Crystal & Symmetry & Case & Theory & Mean electron effective mass [m_e] \\
\hline
Ga2In4SSe5 & P3m1 & under 4 GPa pressure & rev-vdW-DF2 & 0.07 \\